First-principles data

compound & symmetry & case & theory & specific surface energy [J/m²] \\
\hline
UBN(100) slab & No. 63 & 3.5 Å film & PET-MAD-S 1.6 (machine-learned potential) & 2.39 \\